Computed values

Crystal  Space group  Theory  Result
SrPd2GaAl  P4/nmm  r²SCAN  field gradient Vzz (Sr) 0.99 ×10²¹ V/m²; field gradient's asymmetry (Sr) 0.00; quadrupole coupling size (Sr) 7.27 MHz; highest NQR line (Sr) 1.21 MHz; field gradient Vzz (Ga) -2.72 ×10²¹ V/m²; field gradient's asymmetry (Ga) 0.00
monoclinic Cu₂ZrTeSeS  C2/m  r²SCAN  field gradient Vzz (Zr) -5.02 ×10²¹ V/m²; field gradient's asymmetry (Zr) 0.45; quadrupole coupling size (Zr) 21.4 MHz; highest NQR line (Zr) 6.18 MHz; field gradient Vzz (Te) -11.8 ×10²¹ V/m²; field gradient's asymmetry (Te) 0.52
monoclinic Ca₅C₄S  Cm  r²SCAN  mean Bader basin volume (Ca) 18.4 Å³; mean Bader basin volume (C) 19.1 Å³; mean Bader basin volume (S) 33.7 Å³
Y3ZnN  Pm-3m  r²SCAN  states at the Fermi level per eV per atom of its element (Y 4d) 0.55; states at the Fermi level per eV per atom of its element (Zn 3d) 0.009; states at the Fermi level per eV per atom of its element (N 2p) 0.011
tetragonal TaRhPd₆  I4/mmm  r²SCAN  elastic constant (C11) 278 GPa; elastic constant (C12) 185 GPa; elastic constant (C13) 164 GPa; elastic constant (C33) 278 GPa; elastic constant (C44) 106 GPa; elastic constant (C66) 118 GPa
triclinic ZnVSF₅  P-1  r²SCAN+U  bulk over shear modulus 1.43; longitudinal sound speed 3.21 km/s; transverse sound speed 1.93 km/s; mean sound speed 2.14 km/s; Debye temperature 236 K; minimum lattice thermal conductivity 0.54 W/(m K)
monoclinic Sc₃Hf₂NbN₆  C2/m  r²SCAN  field gradient Vzz (Hf) -2.26 ×10²¹ V/m²; field gradient's asymmetry (Hf) 0.11; quadrupole coupling size (Hf) 184 MHz; highest NQR line (Hf) 39.5 MHz; field gradient Vzz (Nb) 0.83 ×10²¹ V/m²; field gradient's asymmetry (Nb) 0.61
tetragonal Sc₄ZrRh₅  P4/mmm  r²SCAN  electrons per atom (filled shells, Sc 3d) 1.8; band centre from the Fermi level (filled shells, Sc 3d) -2.80 eV; electrons per atom (filled shells, Zr 4d) 2.9; band centre from the Fermi level (filled shells, Zr 4d) -3.29 eV; electrons per atom (filled shells, Rh 4d) 8.4; band centre from the Fermi level (filled shells, Rh 4d) -3.10 eV
orthorhombic Cu₂OSe  Cmcm  r²SCAN  reflectance (450 nm) 44 %; reflectance (550 nm) 53 %; reflectance (633 nm) 51 %; reflectance (650 nm) 51 %
triclinic C₆H₁₂N₄OS  P-1  r²SCAN+rVV10  bulk modulus 17 GPa
HfZrTi2As2  I4mm  r²SCAN  states at Fermi level with spin-orbit coupling 0.45 per eV per atom
Rb4Mg2PbSn  Amm2  HSE06  calculated band gap 0.2 eV